Calculated properties

We ran r2SCAN on TiAu4 (No. 87) (+1.5% [110] uniaxial strain) and found that its c-axis length is 3.927 Å, its theoretical density is 16.32 g/cm^3, its avg. NN distance rNN is 2.801 Å, its shortest Au–neighbor distance in the first coordination shell is 2.794 Å, its maximum distance from Au to its first-shell neighbors is 3.091 Å and its mean transverse strain ε_trans is -0.598 %. In the lab, unstrained TiAu4 (D1a, I4/m) shows a = 6.46, c = 3.975 Å.

When ScRuSn5 (P4/mmm) is calculated with HSE06, the elastic stiffness coefficient c33 is 118.3 GPa, the elastic stiffness coefficient c44 is 23.61 GPa, the ν_VRH is 0.360, the longitudinal wave velocity of the polycrystalline aggregate is 3.924 km/s, the transverse acoustic velocity vT in polycrystalline form is 1.833 km/s and the elastic-constant Debye temperature TD is 217.3 K.

When Cs2AlF6 (P-3m1) (at 15 GPa) is calculated with PET-MAD-S 1.6 (machine-learned potential), the VRH shear modulus G is 29.46 GPa, the aggregate Young's modulus Y (VRH) is 80.60 GPa, the elastic stiffness coefficient c11 is 140.9 GPa, the elastic stiffness coefficient c12 is 84.86 GPa, the elastic stiffness coefficient c13 is 85.67 GPa and the elastic stiffness coefficient c33 is 123.9 GPa.

When BaCuF6 (No. 166) is calculated with PBEsol, the volume is 13.7 Å³ per atom.

When Fe10Si (No. 12) (moments aligned ferromagnetically) is calculated with mBEEF, the computed band gap is 0.00 eV.

When MoCo2Pt (No. 139) is calculated with LDA (remark: doubtful: it includes the strain energy of another functional's geometry), the formation energy from the elements is -0.01 eV/atom.

When Si2CN4 (No. 41) (uniaxial [010] strain of +1%, laterally clamped) is calculated with PBEsol, the electron band mass is 1.00 mₑ.

When NbW3Mo (No. 42) (pressurized to 2 GPa) is calculated with r2SCAN, the volume is 16.1 Å³ per atom.